First-principles data

At the r2SCAN+SOC level, AgInGa2Cl8 (space group P-3, trigonal) shows a spin-orbit-induced spin splitting in the valence band of 0.00 meV, a k-linear spin-splitting coefficient of the valence band of 0.00 eV Å, a magnitude of the conduction-band spin splitting of 0.00 meV and a conduction-band spin-splitting constant α of 0.00 eV Å.